Computed values

rSCAN run on ordered AlAs0.75P0.25 (space group Pm-3m) finished: energy of mixing from AlAs and AlP in the Fm-3m structure = 13.69 meV/atom